Crystal	Space group	System	Theory	Remark	Result
rutile (titania)	-	complex formed by a gallium atom occupying a titanium lattice site and an aluminum atom occupying a titanium lattice site, charge -1, spin 1/2, about C1 symmetry, nucleus: O with 1 Al at 1.96 Å, 1 Ga at 2.06 Å and 1 Ti at 2.19 Å, with the most spin	HSE06	this charge is never the stable one	¹⁷O hyperfine coupling (Axx + Ayy + Azz)/3 -53.9 MHz; anisotropic part b of the ¹⁷O hyperfine interaction (A∥ = a_iso + 2b) -132 MHz; CQ(¹⁷O) -14.1 MHz; quadrupolar asymmetry parameter ηQ 0.03; N↑ − N↓ in the atom's Voronoi cell 0.893 electrons; Ns↑ − Ns↓ in the atom's PAW sphere 0.013 electrons
4H-SiC	P63mc	C on Si's site next to F on C's site, 4H polytype, charge 0, spin 1/2, on the hexagonal site of Si and the quasi-cubic site of C, about Cs symmetry, nucleus: Si with 4 C at 1.87 to 2.00 Å, 3.22 Å from the atom with the most spin	PBEsol on HSE06 geometries	-	N↑ − N↓ in the atom's Voronoi cell 0.040 electrons
Si–Ge bond cleavage in SiH2(GeH3)-GeH3 (a cluster model of SiGe) by OH⁻ in aqueous solution	-	2 additional explicit water molecules, 1 M etchant, associative mechanism	r2SCAN-D4/SMD//B3LYP-D4	this method missed its lab check; the change with temperature is unreliable; ωB97M-V's barriers for Ge and SiGe are far above those from measured etch rates	log₁₀(k_TST/s⁻¹) per bond (80 °C, [etchant] = 1 M) 5.3
Ga3AlP4	P-43m	Pd on Ga's site, an ordered alloy	G₀W₀@r2SCAN + r2SCAN relaxation energies	less sure for a partly filled d or f shell; a charge may not be stable; not converged with the cell's size; not checked against measurements	trap level Et − Ev (-2/-3) 2.37 eV
pristine cobalt (0001) substrate	-	surface Co atom (bonded to 9 Co, and to O of the adsorbate; 0.1 Å below the adsorbate-free surface's top heavy atom; one of 2 alike) beside intact adsorbed MoOCl4, adsorption density 1.19 nm⁻²	r2SCAN ΔSCF on r2SCAN+rVV10 geometries	its lab check passed, but had no case like this; at best metastable, as a reacted form is lower; about the mean of a spin-split line	ΔEB(Co 2p3/2) relative to the substrate line -0.04 eV; Co 2p3/2 XPS shift due to initial-state effects, measured from the substrate's own peak -0.07 eV; relaxation contribution to the Co 2p3/2 chemical shift with respect to the substrate peak 0.03 eV
Ge(100)-2×1 saturated with one SH and one H per dimer (SH groups aligned on one side of the row)	-	band of the S-H stretch of weakly hydrogen-bonded SH bonded to Ge (one mode per cell) at the reacting site before the step S-H* + HfCl4 → S-HfCl3* + HCl, lateral cell size 1.3 nm²	PBEsol	-	average bond length for the stretching mode 1.370 Å
HfZrO4	Pc	Ga on Hf's site next to N on O's site, polar orthorhombic phase, Hf and Zr in alternate (001) planes, charge +2, on the O site with 2 Hf at 2.12 to 2.24 Å and 2 Zr at 2.15 to 2.26 Å, atom: O with 1 N at 1.47 Å, 1 Hf at 2.25 Å and 2 Zr at 2.26 to 2.30 Å, 1.5 Å from the defect	HSE06 ΔSCF on r2SCAN geometries	such values missed their lab check	O 1s core-level shift relative to the same site in the perfect crystal 2.28 eV; O 1s BE shift referenced to the mean over O sites in the pristine host 2.51 eV
thermal ALD of TiSi2 on Si/Ti-terminated C54-TiSi2(131) (axes a < b < c) from Ti(N(CH3)2)3Cp, then Si3H8	-	doses: 10 Pa for 2 s then 100 Pa for 10 s, with 5 s purges	a mean-field microkinetic model on RPBE//rev-vdW-DF2 (worse than guessing on published processes)	this model missed its lab check; the precursor already loosens a ligand as it lands; the model has no sink for the precursor's carbon, so any that stays limits growth; saturation is unsure, as dense layers rebuild the surface; no growth of TiSi2; that may be false, as this functional puts deposition too far uphill	net Si deposition per ALD cycle at 100 °C 0.00 atoms/nm²; net Ti deposition per ALD cycle at 100 °C 0.00 atoms/nm²; net Si deposition per ALD cycle at 200 °C 0.00 atoms/nm²; net Ti deposition per ALD cycle at 200 °C 0.00 atoms/nm²; net Si deposition per ALD cycle at 300 °C 0.00 atoms/nm²; net Ti deposition per ALD cycle at 300 °C 0.00 atoms/nm²
SiH2(NHtBu)2 adsorbed on bare β-Ga2O3(010)	-	molecular adsorption, coverage 0.49 nm⁻²	r2SCAN+rVV10	the surface is metastable, as it has a lower form; at best metastable, as a reacted form is lower in r2SCAN+rVV10; a bond of the surface opens	deformation energy of the substrate 2.86 eV; E(adsorbate in adsorbed geometry) − E(relaxed free adsorbate) 4.45 eV; adsorbate-slab interaction energy, excluding deformation energies -10.81 eV; non-local van der Waals contribution to the adsorption energy -0.75 eV
non-crystalline In–Ga–Zn oxide with [In]:[Ga]:[Zn] = 1:3:2	-	O atom (bonded to 1 Ga and 2 Zn; 2.84 Å from the defect) at interstitial H (charge -1; as H on metal; nearest metals Zn at 1.8 Å, In at 2.0 Å, Zn at 2.0 Å, Ga at 3.1 Å and Zn at 3.6 Å)	r2SCAN	not checked against measurements; a learned potential made the glass; usually not the lowest form at this charge; includes a lasting rearrangement of the glass; without the cell's charged background, about 0.2 eV higher per unit of positive charge; with the core hole its sign may differ	O 1s XPS binding energy shift (initial-state approximation) referenced to the mean of all O sites in the defect-free film -0.26 eV; O 1s binding energy shift without final-state effects, relative to the same atom in the absence of the defect 0.02 eV
interstitial H near the GeO2/Ge(001) interface	-	d = 1.9 Å from interface 2 into a-GeO2, bonding: 1 O (q = +1), 1 Ge (q = -1)	r2SCAN	one site in one model; shallow levels aren't counted	single stable charge state over the full range of EF in the Ge gap 1 e
zinc-blende aluminium phosphide	F-43m	hydrogen at an interstitial site, charge state -1, free-carrier scattering neglected	r2SCAN + T-matrix and Boltzmann transport	this method missed its lab check on dopants that give free carriers; the defect's scattering is probably a little low	κ_lat(300 K) at a defect concentration of 1×10¹⁷ cm⁻³ 105 W m⁻¹ K⁻¹; phonon thermal conductivity at room temperature and a defect density of 1 × 10¹⁸ cm⁻³ 102 W m⁻¹ K⁻¹; lattice heat conductivity for 1 × 10¹⁹ defects per cubic centimeter at room temperature 85.2 W m⁻¹ K⁻¹; phonon thermal conductivity at room temperature and a defect density of 1 × 10²⁰ cm⁻³ 48.6 W m⁻¹ K⁻¹; 300 K lattice thermal conductivity at a defect density of 1E21 cm-3 17.8 W m⁻¹ K⁻¹
MnCl2(10-14)	-	reaction Mn* + 2 Cl* + 2 H2O(g) → Mn vacancy + Mn(OH)2(g) + 2 HCl(g) at a top Mn atom (originally bonded to 5 Cl), 1.58 nm² cell	HSE06-D3(BJ)//r2SCAN+rVV10	r2SCAN+rVV10 missed its lab check on which materials etch	ΔE_rxn per atom removed (overall reaction) 4.93 eV
amorphous GaZnO_x (Ga/Zn = 1/5)	-	O atom (bonded to 1 Ga and 3 Zn; 2.84 Å from the defect) at an O vacancy (charge 0; the missing O was bonded to 1 Ga and 2 Zn; nearest metals Ga at 1.5 Å, Zn at 1.5 Å, Zn at 1.8 Å, Ga at 3.1 Å and Zn at 3.2 Å)	r2SCAN	not checked against measurements; a learned potential made the glass; with the core hole its sign may differ	O 1s XPS binding energy shift (initial-state approximation) referenced to the mean of all O sites in the defect-free film 0.17 eV; O 1s binding energy shift without final-state effects, relative to the same atom in the absence of the defect -0.10 eV
hexagonal lanthanum(III) oxide	P-3m1	complex formed by hydrogen at an interstitial site and a germanium atom occupying a lanthanum lattice site, charge +1, spin 1/2, about Cs symmetry, nucleus: La with 7 O at 2.33 to 2.75 Å and 1 H at 2.88 Å, 4.03 Å from the atom with the most spin, mean of 2 alike	HSE06	this charge is never the stable one	N↑ − N↓ in the atom's Voronoi cell 0.005 electrons; integrated d spin density inside the atomic PAW sphere 0.002 electrons; f-electron spin density integrated over the atomic PAW sphere 0.001 electrons
AlAs (F-43m) with Ge on 3.12% of the As sites (6.8×10²⁰ cm⁻³)	-	periodic array of neutral dopants, at the undoped r2SCAN lattice, no spin-orbit coupling	HSE06 on r2SCAN geometries	not checked against measurements; unreliable, as the coarse k-mesh may polarize the carriers falsely	VB edge exchange splitting (minority spin minus majority spin) 0.157 eV; minority-spin CBM minus majority-spin CBM 0.003 eV
reaction of ReCl5 with H2O2 to form Re(OOH)Cl4 and HCl in the gas phase	-	-	transition-state theory with Eckart tunneling on r2SCAN-D4//ωB97X-D3(BJ)	the same calculation in ωB97M-V missed its lab check on rates; strong spin-orbit coupling is left out	base-10 logarithm of the limiting high-pressure rate constant k∞ in cm³ molecule⁻¹ s⁻¹ at 100 °C -12.7; base-10 logarithm of the limiting high-pressure rate constant k∞ in cm³ molecule⁻¹ s⁻¹ at 200 °C -13.0; base-10 logarithm of the limiting high-pressure rate constant k∞ in cm³ molecule⁻¹ s⁻¹ at 300 °C -13.1; base-10 logarithm of the limiting high-pressure rate constant k∞ in cm³ molecule⁻¹ s⁻¹ at 400 °C -13.2
HfSiO4	I41/amd	N on O's site next to P on Si's site, charge -1, spin 1/2, about C1 symmetry, nucleus: O with 1 Si at 1.61 Å and 2 Hf at 2.17 to 2.18 Å, 2.17 Å from the atom with the most spin	r2SCAN on HSE06 geometries	this charge is never the stable one	N↑ − N↓ in the atom's Voronoi cell 0.034 electrons
amorphous phase of La2Si2O7	-	one N2 molecule, at rest in the lowest-energy site of one cell, centered 2.59 Å from the nearest atom of the pristine glass, shortest contact N–O 2.62 Å	r2SCAN+rVV10	a learned potential made the glass; a lower site may be missing	total Bader charge of the molecule -0.06 e; bond length r of the molecule 1.113 Å; maximum host-atom displacement 0.18 Å; deformation energy of the glass 0.11 eV
H_i in a-Sn-Zn-O (Sn:Zn = 1:2)	-	EF = E_CBM, μ = ½E(H2)	HSE06	a learned potential made the glass; not checked against measurements	standard deviation of the defect formation energy across sites (q = +1) 0.21 eV
aqueous cleavage of the Si-O bond of Si(OH)2-O in the ring Si(OH)2O(SiH2O) (a cluster model of strained SiO2) by HF2⁻ with NH4⁺	-	with 3 extra water molecules treated explicitly, 1 mol L⁻¹ preassembled etchant, via an associative pathway	ωB97M-V/SMD//B3LYP-D4	this method missed its lab check	Gibbs energy of activation at 25 °C taken as the largest increase from the reactants or any preceding minimum 23.0 kJ/mol; common logarithm of the transition-state theory (TST) rate per bond per second with 1 molar pre-associated etchant at 25 °C 8.8
Ni(CH3N(CH3)CH2C(CH3)O) adspecies on the Al-terminated (100) surface of NiAl	-	-	rev-vdW-DF2	-	net adsorbate charge (Bader partitioning of the electron density) -2.71 e; ΔΦ_ads at an area of 1.0 nm² per adsorbate -0.70 eV; ω_max of the adsorbate (harmonic) 3067 cm-1
RuO(CH2CHCHCH2) adsorbed on the Ru(10-15) surface precovered with 8.9 × 10^14 O atoms/cm²	-	simulation cell of 1.35 nm² in the surface plane	r2SCAN+rVV10//rev-vdW-DF2	the same calculation in rev-vdW-DF2 missed its lab check on clean surfaces; the layer rearranges into a higher form than its reference, and a lower one may exist; the search may have missed a lower arrangement of the layer	ΔE_form (ref. Ru(s), CH4(g), H2O(g), H2(g)) 4.45 eV
clean (001) surface of Si0.25Ge0.75, 2×1-reconstructed	-	gain peak (mostly the Si-H stretch of SiH bonded to two Ge and Si) in the infrared difference spectrum (after less before, reacting groups only, field normal to the surface, 20 cm-1 line width) of the step Si2H6(g) → Si2H5* + H* (at the two atoms of one dimer (bare Si and bare Si)), lateral cell size 2.5 nm²	r2SCAN+rVV10	not checked against measurements; the product may have lower forms	height-matched single-line IR intensity gained per simulation cell 11 km/mol
α-cristobalite SiO2(101) with 4.9 single silanols per nm²	-	C atom (in C13H17O4Zr; bonded to H, 2 C and Zr; C-C 1.49 to 1.53 Å, C-Zr 2.30 Å) of the adsorbed product of the step O-Zr(MeCp)2(OMe)* + O3 → O-Zr(MeCp)(OMe)(MeCpO3)* (earlier: Zr(MeCp)2Me(OMe) binds at O-H and loses Me as CH4), coverage 0.61 per nm²	r2SCAN on r2SCAN+rVV10 geometries	the product may have lower forms	Bader charge on C in the ground state -0.33 e; Bader atomic charge q(C) in the core-hole final state, hole charge counted -1.18 e; ΔN_Bader of the adsorbate (core-hole state minus ground state, overestimates charge transfer) 0.09
(001)-oriented monoclinic ZrO2 after surface hydroxylation (7.5 × 10¹⁴ OH/cm² in bridging sites)	-	N atom (in C8H24N4Ta; bonded to 2 C and Ta; one of 2 alike) of the adsorbed product of the step O-H* + Ta(NMe2)5 → O-Ta(NMe2)4* + HNMe2, adsorption density 0.93 nm⁻²	HSE06 ΔSCF on r2SCAN+rVV10 geometries	its lab check passed, but had no case like this; the product may have lower forms	BE(N 1s) relative to E_vac of the surface prior to adsorption (single-line experimental calibration) 402.82 eV
an isolated pair of neutral Lu atoms	-	lowest electronic state found, relative to the separate atoms	scalar-relativistic ωB97M-V	not checked against measurements	potential energy of interaction with the atoms 0.4 Å apart 9608.7 eV; potential energy of interaction with the atoms 0.45 Å apart 6635.9 eV; potential energy of interaction with the atoms 0.5 Å apart 4709.3 eV; potential energy of interaction with the atoms 0.6 Å apart 2418.4 eV; potential energy of interaction with the atoms 0.7 Å apart 1300.1 eV; potential energy of interaction with the atoms 0.8 Å apart 733.1 eV
beta-Si3N4	P63/m	C on Si's site next to Mg on Si's site, charge -1, spin 1/2, about C1 symmetry, nucleus: Mg with 4 N at 1.94 to 2.02 Å, part of the defect, 3.24 Å from the atom with the most spin	HSE06	the isotropic part lacks core polarization	²⁵Mg isotropic hyperfine coupling constant 1.21 MHz; axial component b of the ²⁵Mg hyperfine tensor (A∥ = A_iso + 2b) -0.11 MHz
single H adatom on uncoated InAs(110)	-	-	transition-state theory on rev-vdW-DF2 with r2SCAN+rVV10's prefactor	the same calculation in r2SCAN+rVV10 missed its lab check on barriers	site-to-site jump frequency per path along the second-easiest direction at 25 °C 0.0090 s⁻¹; site-to-site jump frequency per path along the second-easiest direction at 100 °C 11 s⁻¹; site-to-site jump frequency per path along the second-easiest direction at 250 °C 36000 s⁻¹; site-to-site jump frequency per path along the second-easiest direction at 400 °C 3.4e+06 s⁻¹
amorphous InGaZnO4 with a surface OH density of 6.9 nm⁻²	-	those unreacted O-H bonds that were held in place (1 per cell) around the step O-H* + O-AlMe2* → (O)2AlMe* + CH4 (earlier: AlMe3 monomer binds at O-H and loses Me as CH4), lateral cell size 1.2 nm²	finite-field PBEsol	not checked against measurements; one small patch, and a learned potential made the glass; another conformer than in r2SCAN+rVV10; the product may have lower forms; each bond is taken as a local mode	total stretching-mode intensity IIR after the reaction step (surface-normal field) 18 km/mol
polar orthorhombic (Pca21) HfO2 with La on 6.25% of the cation sites and compensating vacancies on 1.56% of the O sites	-	(111) thin film, in-plane biaxial strain +3%, one Hf30La2O63 quasirandom supercell, homogeneous ferroelectric switching along the Pbcm path in which O²⁻ penetrates the cation planes	PBEsol	not checked against measurements	ΔEsw (switching barrier) 166.1 meV per formula unit; total energy change on polarization reversal with the dopant configuration frozen -1.8 meV per formula unit; Psp (half the switching charge along c) 74.2 μC cm⁻²
gas-phase dissociation Mg(tBu)2⁻ → Mg(tBu)⁻ + tBu	-	-	ωB97M-V//ωB97X-D3(BJ)	not checked against measurements	reaction energy for dissociation at 0 K 1.30 eV